DFT results

La3IrGa3Sn2 (P-62m, No. 189); r2SCAN meta-GGA; E_form -0.8 eV atom⁻¹